Within LDA, a dilute Se dopant in V8C7 [P4332, No. 212] is found to have a solution energy of Se on the C site of 3.66 eV, an enthalpy of solution of Se substituting for C at the solubility limit of 4.16 eV and a misfit volume of substitutional selenium on the carbon sublattice of 13.3 Å³.
Within r2SCAN, a dilute Se solute in Ta2VC2 [R-3m] is found to have a solution energy of Se on the C site of 2.73 eV, an enthalpy of solution of Se substituting for C at the solubility limit of 4.32 eV and a misfit volume of substitutional selenium on the carbon sublattice of 12.5 Å³.
Within r2SCAN, a dilute Se dopant in Ta2V3C4 [C2/m, No. 12] is found to have a solution energy of Se on the C site of 2.03 eV, an enthalpy of solution of Se substituting for C at the solubility limit of 3.61 eV and a misfit volume of substitutional selenium on the carbon sublattice of 12.6 Å³.
Within r2SCAN, a dilute Se solute in Ti3SiC2 [P63/mmc] is found to have a solution energy of Se on the C site of 1.33 eV, an enthalpy of solution of Se substituting for C at the solubility limit of 3.23 eV and a misfit volume of substitutional selenium on the carbon sublattice of 12.6 Å³.